Simulation summary

1. ScAl in Pm-3m, O interstitial (O_{i}), most stable site, O next to 2 Al and 4 Sc, O taken from O2 gas: RPBE on rescaled r²SCAN geometries (remark: not checked against measurements) solution energy (without zero-point energy) -4.09 eV, solution energy (with zero-point energy from r2SCAN) -4.07 eV
2. additional silver atom in the amorphous W2N matrix, relaxed from the largest voids, mean over sites: r2SCAN meta-GGA (remark: not checked against measurements; a learned potential made the glass; the glass settled further at some sites) solution energy (against bulk Ag) 1.43 eV